Simulation summary

An ordered monolayer of the amine C12H27N (R-NH2 → RNH2*, R = dodecyl) on bare Al(111) (4.15 molecules per nm², 2 per cell) was studied in optB88-vdW on rev-vdW-DF2 geometries (remark: this kind of calculation missed its lab check; such changes were mostly too negative; noisy by about 0.05 eV; a thicker slab binds a little more weakly; its size may be too small, as electrons may leak into the layer), where its change in work function after coating (Δφ) equals -2.48 eV.

Within GGA-PBEsol, the band of the Ga-O stretch of O bonded to Ga and Hf (mixed with the Hf-O stretch of O bonded to Ga and Hf; one mode per cell) at the reacting site after the step O-H* + HfCl4 → O-HfCl3* + HCl on amorphous InGaZnO₄ surface model (OH coverage = 6.9 nm⁻²) (1.2 nm² per periodic cell) (remark: such values missed their lab check in r2SCAN+rVV10; one small patch, and a learned potential made the glass; the product may have lower forms) is found to have a vibrational frequency in the harmonic approximation of 467 1/cm.

Within LAK on r²SCAN geometries, BP (F-43m) with a substitutional selenium concentration of 2.7×10²¹ cm⁻³ (6.25% of the phosphorus sublattice) (periodically doped with neutral impurities, r2SCAN cell parameters from before doping, excluding SOC) (remark: the same calculation in HSE06 missed its lab check) is found to have an optical effective mass of the undoped host in the rigid-band approximation at the same electron concentration of 0.452 m₀ and a bare plasma frequency ω_p of the pristine host under rigid-band n-type doping to the same carrier density of 2.86 eV.

Within r²SCAN ΔSCF on r²SCAN+rVV10 geometries, a surface As atom (bonded to 2 Ga and In, and to Hf of the adsorbate; 0.5 Å below the adsorbate-free surface's top heavy atom) beside intact adsorbed HfCl4 on bare In0.5Ga0.5As(110) (coverage 0.69 per nm²) (remark: its lab check passed, but had no case like this; the alloy is an ordered stand-in) is found to have a ΔE_B(As 3d5/2) relative to the substrate line of 0.24 eV, an As 3d5/2 XPS shift due to initial-state effects, measured from the substrate's own peak of 0.08 eV and a ΔBE_final(As 3d5/2) vs. substrate peak of 0.16 eV.

Mg_Al near the a-Al₂O₃/a-InGaZnO₄ interface (0.5 Å from interface 2 in a-Al₂O₃, coordinated by 4 O) was studied in r2SCAN meta-GGA (remark: one site in one model; shallow levels aren't counted), where its stable charge state q at E_F = E_V (amorphous InGaZnO₄) equals 0.00 e and its defect charge state with the Fermi level at the conduction band edge of amorphous InGaZnO₄ equals -1 e.

Within HSE06 hybrid DFT, C on Si's site near the interface of SiO2 on the polar faces of 4H-SiC (model 3) (1.6 Å into the 4H-SiC from interface 2, the C face, (000-1), of 4H-SiC against SiO2, at a site bonded to 4 C, Fermi level at the VBM of 4H-SiC, against graphite and Si) (remark: one site in one model; includes a wider rearrangement of the stack; not checked against measurements) is found to have an E_f (q = -2) of 8.41 eV.

HfCp(NMe2)3 adsorbed on fluorinated anatase TiO2(101), with 5.2 terminal F and 5.2 bridging F per nm² (adsorbed as the whole molecule, 0.86 per square nanometre) was studied in r²SCAN+rVV10 (remark: the gap nearly closes, so it's sensitive to the cell and method), where its change in nonlocal dispersion energy on adsorption equals -0.75 eV.

Al at the Σ5 (001) twist grain boundary in fcc Cu (substituting for Cu 2.8 Å from the boundary plane, one solute atom per 0.64 nm²) was studied in r2SCAN meta-GGA (remark: this method missed its lab check), where its energy of the segregated solute minus that of the solute on a substitutional site in bulk Cu equals 0.00 eV.

Within harmonic transition-state theory on RPBE//rev-vdW-DF2, the reaction Ti(CH3)2Cp2* → Ti(CH3)Cp2* + CH3* on N/Ti-terminated TiN(100) (remark: the barrier may be too low, as DFT didn't follow the whole path) is found to have a log₁₀(k_−1/s⁻¹), reverse step, per site with θ = 1 for each reacting adsorbate, T = 300 °C of 13.1 and a log₁₀ of the surface reaction probability per collision from the gas phase at 300 °C of -12.0.

Within PBEsol on rescaled r²SCAN geometries, C bound to the Si vacancy in cubic Mo₃Si (Pm3̄n) (C in 6-fold Mo coordination) (remark: not checked against measurements) is found to have an E_b of interstitial C to the vacancy (no ZPE, E_b > 0 for attraction) of 2.78 eV and a C–vacancy binding energy (relative to interstitial C, positive for attraction, with r2SCAN ZPE correction) of 2.84 eV.

Within PW6B95-D3(BJ)//ωB97X-D3(BJ), the gas-phase protolysis ReF6 + N2H4 → Re(NH2NH)F5 + HF (remark: the same calculation in ωB97M-V missed its lab check on activation energies; strong spin-orbit coupling is left out) is found to have an enthalpy barrier at 298 K with respect to the free reactants on the doublet potential energy surface of 2.7 kJ mol⁻¹.

Within RPBE on r²SCAN geometries, ruthenium diffusion by exchange with a vacancy in orthorhombic RhSi (Pnma) (substitutional on the Rh site, paired with a Rh vacancy, b < a < c setting) (remark: not checked against measurements) is found to have an impurity–vacancy binding energy (positive if attractive) of 0.08 eV.